Within r2SCAN+rVV10, FeBa12Si3S20 (Pm) (remark: without LO-TO splitting) is found to have a maximum zone-center phonon frequency (no LO-TO splitting) of 562 1/cm.
SrBAsO5 (P3121) was studied in r2SCAN, where its NN B–O separation equals 1.44 Å, its NN As–O separation equals 1.65 Å and its NN Sr–O separation equals 2.47 Å.
MgZrIrAl (F-43m) was studied in r2SCAN, where its static εr equals 35.5.
LaSe2 (P2_1/c) was studied in r2SCAN+rVV10 and r2SCAN, where its strongest IR peak position equals 146 1/cm, its intensity of the strongest infrared line equals 234 km/mol, its sum of infrared (IR) band intensities equals 875 km/mol and its maximum polar-mode LO frequency ωLO equals 204 1/cm.